vdW-DF3-opt1 run on tetragonal Ge2C (I-4m2), C-site N (N_C), 25% N doping finished: DOS within ~0.4 eV of E_F = 0.181 states/eV per atom